DFT results

r2SCAN with HSE06 band edges run on C-type Y₂O₃, carbon atom occupying an oxygen lattice site, Δμ at the growth limit of lowest defect ΔH_f (remark: further charges may be stable) finished: formation energy (charge +4, Fermi level at VBM) = -7.23 eV, formation energy (charge +3, Fermi level at VBM) = -4.81 eV, formation energy (charge +2, Fermi level at VBM) = -2.39 eV, formation energy (charge +1, Fermi level at VBM) = 0.69 eV, formation energy (charge 0, Fermi level at VBM) = 3.55 eV, formation energy (charge -1, Fermi level at VBM) = 6.97 eV